First-principles data

Formula; Case; Theory; Remark; Core-level C 1s binding energy (from the Fermi level, calibrated to one measured line) [eV]
Ru(0001) (clean surface); C atom (bonded to 3 H and N) of intact adsorbed MeNH2, coverage 0.99 per nm²; PBEsol ΔSCF on r²SCAN+rVV10 geometries; its lab check passed, but had no case like this; 285.55